Calculated properties

compound, symmetry, case, theory, remark, volume [Å³ per atom]
VAlZn₄O₈, P2/m, "ε_[001] = +0.8%, uniaxial", MACE-MPA-0 (machine-learned potential), -, 10.7
Hf₂Cu₂RbCsN₄, I-42m, biaxially strained by +1.5% in the (001) plane, PET-OMAD-S (machine-learned potential), -, 18.9
Se5S, P1, -1% uniaxial strain along [001], r2SCAN+D3(BJ), -, 26.7
SnEuNAs, P3m1, -, SevenNet-0 (machine-learned potential), -, 23.4
InGaN2, P-4m2, +1% biaxial strain in the (001) plane, PBE+D4, -, 13.5
Cu₃Au₇, C2, biaxially strained by -3% in the (100) plane, PBE, -, 16.5
Ti₂CaBaO₆, Amm2, -, rigid-ion Morse (force field), doubtful, 12.1
TiZrPbSnO₆, Imm2, biaxially strained by -1.2% in the (001) plane, PET-OMAD-S (machine-learned potential), -, 13.3